Computed values

the reaction Ni(cyclo[CCHCHCHCH])(CH2CHCH2)* → Ni(CH2CHCH2)* + cyclo[CCHCHCHCH]* on Ni/Si-terminated NiSi(111) was studied in r²SCAN+rVV10//rev-vdW-DF2 (remark: this method puts whole depositions too far uphill), where its energy of reaction with all species adsorbed separately equals -0.80 eV.